First-principles data

| crystal | space group | system | method | remark | result |
|---|---|---|---|---|---|
| the reaction SiHI3* → SiHI2* + I* on Si-terminated TaSi2(10-12) | - | - | harmonic transition-state theory on rev-vdW-DF2 | this method missed its lab check on barriers; the surface itself rearranges | log10(k_rev/s⁻¹) at 300 °C, per site at unit coverages -2.5 |
| O2 on non-crystalline SiO2 with 2.1 O–SiMe3 and 2.1 OH per nm² | - | coverage 0.69 per nm², reacted: CH3O2 (with CH3 from the surface, on Si) | ωB97M-V//r2SCAN+rVV10 | not checked against measurements; one small patch, and a learned potential made the glass; the surface is metastable, as it has a lower form; other products may be lower | ΔE_ads, reactive, from the gas phase (exothermic < 0) -1.91 eV |
| clean Ru(0001) | - | reaction [S]* + Ru(tmm)(CO)3 → [S]Ru(tmm)(CO)2* + CO (Ru(tmm)(CO)3 = tricarbonyl(trimethylenemethane)ruthenium) at a full inhibitor layer of benzenethiol (bound by PhSH → C6H5* + S* + ½ H2; 1.9 per nm²), supercell area of 1.57 nm² | rev-vdW-DF2//r2SCAN+rVV10 | not checked against measurements | adsorbed-product state energy with respect to the isolated reactants 0.19 eV; overall reaction energy, separated reactants to separated products 0.34 eV |
| initially bare Al(110), after adsorbing 17.8 Br per nm² | - | reaction 1/2 Br2(g) → Br(surface), 0.90 nm² cell | RPBE//r2SCAN+rVV10 | r2SCAN+rVV10 missed its lab check; a rebuilt layer, which a real surface needn't reach | average ΔE of reaction over the coverage range from zero to the present coverage -1.22 eV; mean energy change of the reaction on going from 13.3 nm⁻² to this coverage -0.35 eV |
| cyclo[C(CH2CH3)(SiI)CHCHCHCH](ads) → cyclo[C(CH2CH3)(Si)CHCHCHCH](ads) + I(ads) on the mixed Ru/Si-terminated (110) surface of CsCl-structured RuSi | - | - | optB88-vdW//rev-vdW-DF2 | not checked against measurements | reaction energy relative to isolated adsorbed species, without coadsorbate interactions -0.05 eV |
| cubic Ir | Fm-3m | fully relaxed (111)[1-10] shear deformation | DFT (PBEsol) | not checked against measurements; in r2SCAN an instability sets in before the peak | engineering shear strain at peak shear stress 14.9 % |
| reaction MoBr2* + H* → MoBr* + HBr* on Si-terminated Mo3Si(110) | - | - | r2SCAN+rVV10//rev-vdW-DF2 | the same calculation in rev-vdW-DF2 missed its lab check; the top lies below the separated reactants or products | reaction barrier referenced to the separately adsorbed reactants 1.32 eV |
| hexagonal GaN | P6_3mc | substitutional Te on the N site at the (0001) extrinsic stacking fault, charge state +1 | PBEsol on r2SCAN geometries | not checked against measurements | dopant segregation energy at the site closest to the fault plane, taken from the side of the polar fault with the lower dopant energy, negative values meaning segregation is favored 0.155 eV; dopant segregation energy at the most favorable site near the fault, taken from the side of the polar fault with the lower dopant energy, negative values meaning segregation is favored -0.027 eV |